MgLi2SiSe4 (I-4) / PET-MAD-S 1.6 (machine-learned potential) / wavenumber of the lowest-lying optical phonon at the Brillouin zone centre (negative if imaginary) 67.06 cm-1
CrMgO2 (P4/mmm) / DFT-HSE06 (remark: not the ground state; doubtful: it relaxed to a cell whose proportions differ from the given one's by over 8%) / wavenumber of the lowest-lying optical phonon at the Brillouin zone centre (negative if imaginary) 216.8 cm-1